## Ti3SiS8 in C2/m
SevenNet-0 (machine-learned potential) results
lowest optical phonon at the zone centre (negative if imaginary): -164.8 cm⁻¹

## Ni6PtFe in P4/mmm, #123, sheared by +3.6% between the [110] and [001] axes
DFT (PBEsol) results
net moment: 0.86 μB per atom

## Al3V2Hf3 in P63/mcm, #193
MACE-MPA-0 (machine-learned potential) results
shear modulus (Hill average): 41.75 GPa
Young's modulus (Hill average): 112.9 GPa
elastic constant C11: 200.7 GPa
elastic constant C12: 141.3 GPa
elastic constant C13: 71.66 GPa
elastic constant C33: 190.2 GPa

## Al2PBr in R-3m, at 2 GPa
DFT (PBE) results
volume: 20.0 Å³ per atom

## Al7As4Sb3 in R3m, #160, (0001) biaxial strain, ε_∥ = +1%, ε_⊥ = 0
DFT (PBE) results
mean electron mass: 0.08 electron masses

## β-silicon nitride, (0001)-plane biaxial strain: +1.2%
GFN1-xTB (tight binding) results
energy relative to the unstrained cell: 4.149 meV/atom
mean in-plane stress, positive in tension: 4.820 GPa

## cubic diamond (carbon)
DFT (PBEsol) results
Poisson's ratio (Hill average): 0.079
Vickers hardness (empirical estimate): 79.67 GPa
longitudinal speed of sound in a polycrystal: 18.03 km/s
transverse speed of sound in a polycrystal: 12.19 km/s
elastic Debye temperature: 2228 K
measured: Poisson's ratio = 0.07 (diamond, indenter), Knoop hardness = 7000 kgf/mm² (diamond, natural), longitudinal speed of sound = 18 km/s (diamond, 293 K), transverse speed of sound = 12.31 km/s (cubic, 298 K, quasi-isotropic), Debye temperature = 1860 K (diamond, approximate value)

## CdZnSeTe in Pmm2, -0.8% biaxial strain in the (100) plane
BLYP+D3 results
energy relative to the unstrained cell: 0.951 meV/atom
mean in-plane stress, positive in tension: -0.660 GPa

## cubic perovskite TiSnO3
DFT (PBEsol) results
hole mass (harmonic mean over directions): 0.335 m_e

## AlBN2 in Amm2, #38, 2 GPa
optB88-vdW results
calculated band gap: 3.25 eV

## V3S4Se2 in P-3m1, #164
rVV10 results
remark: without LO-TO splitting
top optical phonon: 386 cm⁻¹

## GaAl5N6 in P31m, #157
DFT (PBEsol) results
remark: doubtful: it includes the strain energy of another functional's geometry
energy of formation: -1.29 eV per atom